DFT results

Q: What does DFT (PBEsol) give for tetragonal AgHgLiSe4Si (I-4)?
A: The lowest zone-center optical phonon frequency (negative if imaginary) is 26.16 cm^-1.

Q: What does HSE12 give for rhombohedral ordered Cd0.75Zn0.25S0.5Te0.5 (R3m)?
A: The computed minimum direct energy gap is 1.239 eV.